According to DFT (PBEsol), PtPd2Al (space group P4/mmm, no. 123) (in the unit cell of PtPd2In) has a min. optical phonon freq. at Γ (imag. as negative) of 81.33 1/cm.

According to DFT (PBEsol), Zn3SbI3 (space group Pm) has a min. optical phonon freq. at Γ (imag. as negative) of 30.59 1/cm.

At the r2SCAN meta-GGA level, Li2ZnSnS3Se (space group P1) shows a min. optical phonon freq. at Γ (imag. as negative) of 88.36 1/cm.

At the r2SCAN meta-GGA level, Ag2SrCdCl6 (space group R3, no. 146) shows a min. optical phonon freq. at Γ (imag. as negative) of 43.34 1/cm.

At the r2SCAN meta-GGA level, Cu2ZnSiSe2Te2 (space group Fmm2, no. 42) shows a min. optical phonon freq. at Γ (imag. as negative) of 57.15 1/cm.

According to rVV10, V2Se3Te (space group P-6m2, no. 187) has a min. optical phonon freq. at Γ (imag. as negative) of 14.40 1/cm.

At the PET-OMAD-S (machine-learned potential) level, Al6PAs5 (space group C222, no. 21) shows a min. optical phonon freq. at Γ (imag. as negative) of 84.93 1/cm, an orientation-averaged phonon thermal conductivity at 300 K of 38.03 W m-1 K-1 and a lattice thermal conductivity (κxx + κyy + κzz)/3 at 300 K with one isotope per element of 38.03 W m-1 K-1.

According to DFT (PBEsol), Cd4SSeTe2 (space group P-42m, no. 111) has a min. optical phonon freq. at Γ (imag. as negative) of 38.10 1/cm.

At the r2SCAN meta-GGA level, MgV2O6 (space group C2/m) (-0.8% biaxial strain in the (001) plane) (remark: doubtful: this method may have relaxed the cell to another structure than the given one) shows a min. optical phonon freq. at Γ (imag. as negative) of 109.4 1/cm and a direction-averaged optical dielectric constant of 3.904.

According to r2SCAN meta-GGA, Au2ZnSiTe4 (space group I-4, no. 82) has a min. optical phonon freq. at Γ (imag. as negative) of 16.92 1/cm.

At the rVV10 level, V2O5 (space group P-1, no. 2) (uniaxial strain ε = +1% along [100]) shows a min. optical phonon freq. at Γ (imag. as negative) of 73.44 1/cm.

According to PET-OMAD-S (machine-learned potential), BaSnS3 (space group C2/m, no. 12) has a min. optical phonon freq. at Γ (imag. as negative) of 49.65 1/cm.

At the r2SCAN meta-GGA level, Lu2CN2O2 (space group P63/mmc, no. 194) (in the unit cell of Y2CN2O2) shows a min. optical phonon freq. at Γ (imag. as negative) of 26.39 1/cm, a direction-averaged optical dielectric constant of 3.833, an orientationally averaged refractive index in the long-wavelength limit of 1.958 and a linear birefringence (e-ray index minus o-ray index) of 0.305.

At the PET-OMAD-S (machine-learned potential) level, Nb4Au (space group I4/m) shows a min. optical phonon freq. at Γ (imag. as negative) of 101.3 1/cm.

According to PET-OMAD-S+D3(BJ) (machine-learned potential), RbSrSbCl6 (space group P312, no. 149) (remark: doubtful: it relaxed to a cell whose proportions differ from the given one's by over 8%) has a min. optical phonon freq. at Γ (imag. as negative) of -29.18 1/cm.

According to rVV10, PtCl3I (space group C2/m, no. 12) (-1.2% isotropic strain within the (001) plane) has a min. optical phonon freq. at Γ (imag. as negative) of 58.94 1/cm.